Computed values

Crystal  Space group  Functional  Remark  Total magnetic moment per atom [Bohr magnetons per atom]
Gd2WO6  P212121  DFT-r2SCAN  the magnetic order is undecided  0.00
Hf3SnN  Cmcm  DFT-PBEsol  -  0.00
CrSi  P213  DFT-r2SCAN  the magnetic order is undecided  0.29
Y₃AlO (yttrium aluminum oxide)  Pm3̄m, no. 221  r2SCAN+U  -  0.00
TiRhZn intermetallic  P4/nmm, no. 129  DFT-r2SCAN  -  0.00
ordered BeSn₀.₅Si₀.₅P₂  I4̄, no. 82  DFT-HSE06  -  0.00
CaIrB (calcium iridium boride)  Pnma, no. 62  DFT-r2SCAN  -  0.00
TiMn2Al5  I4/mmm  DFT-r2SCAN  -  0.69